crystal & space group & functional & frequency of the lowest Γ-point optical mode (negative values denote imaginary frequencies) [cm^-1] \\
\hline
GaAlBAs$_3$ & Cm, monoclinic & PET-OMAD-S (machine-learned potential) & 82.71 \\
Zr$_2$TiCu & P4/mmm, tetragonal & PET-MAD-S 1.6 (machine-learned potential) & 119.2 \\
Ba$_5$AuAg$_4$ & P4/mmm, tetragonal & DFT (PBEsol) & 23.08 \\
Ta$_3$W$_4$ & I4/mmm, tetragonal & EAM (force field) & 73.88 \\